Calculated properties

Formula & Space group & System & Functional & Remark & Formation energy E_f [eV] \\
\hline
ScZr4N & P-1 & neutral Zr vacancy (14-fold site), 36-atom cell, from the pure elements & r²SCAN & - & 3.57 \\
Nb2Pt3S8Se2 & P-3m1 & neutral sulfur-on-niobium antisite defect, 45 atoms per supercell, pure elements as reference & r²SCAN+D3(BJ) & - & 4.50 \\
PdCu2In & P4/mmm & neutral palladium-on-indium antisite defect, 32 atoms per supercell, pure elements as reference & r²SCAN & doubtful & -0.01 \\
Cs3MnCl5 & I4/mcm & neutral Cl vacancy (next to 6 Cs), 36-atom cell, from the pure elements & r²SCAN+rVV10 & doubtful: it includes the strain energy of another functional's geometry & 4.71 \\
Ga4AlSb5 & Cm & neutral Sb vacancy (site 4 of 5), 30-atom cell, from the pure elements & LDA & doubtful: it includes the strain energy of another functional's geometry & 3.12 \\
NbRuAu & Cmcm & neutral missing gold atom, 36 atoms per supercell, pure elements as reference & SevenNet-l3i5 (machine-learned potential) & - & 1.11 \\
Ni2Si & Pmmn & neutral missing nickel atom (12-fold site), supercell of 36 atoms, under silicon-rich conditions & GGA-PBEsol & - & 0.26 \\
VIrCoGa & F-43m & neutral missing vanadium atom, 32 atoms per supercell, pure elements as reference & MACE-MPA-0 (machine-learned potential) & - & 1.43 \\
VMo7 & R-3m & neutral vanadium-on-molybdenum antisite defect (site 2 of 3), supercell of 32 atoms, under vanadium-rich conditions & r²SCAN+SOC & doubtful: it includes the strain energy of another functional's geometry & -0.43 \\
ZrGaAl2 & I4/mmm & neutral Al-on-Zr antisite, 36-atom cell, from the pure elements & GGA-PBEsol & - & 2.89 \\
Cd5ZnS3Te3 & Cm & neutral sulfur-on-tellurium antisite defect (site 3 of 3), 36 atoms per supercell, pure elements as reference & PET-OMat-S+D3(BJ) (machine-learned potential) & - & -0.57 \\
Ta4MoCr & P4/mmm & neutral tantalum-on-molybdenum antisite defect, 24 atoms per supercell, pure elements as reference & GGA-PBEsol & - & 0.71 \\